Calculated properties

We ran PET-OMat-S (machine-learned potential) on Li3Ti3Ir3Sn2Si (Imm2, #44) and found that its energy of formation is -0.73 eV per atom.
When Y2Se2S (P-1, #2) is calculated with WC (remark: doubtful: it includes the strain energy of another functional's geometry), the energy of formation is -1.98 eV per atom.